DFT results

| Compound | Symmetry | Case | Method | Mean density of states in a window of roughly ±0.4 eV centred on EF [states/eV per atom] |
|---|---|---|---|---|
| hexagonal Re7B3 | P63mc, hexagonal | S substituting for B, S doping level: 16.7% | DFT (r2SCAN) | 0.537 |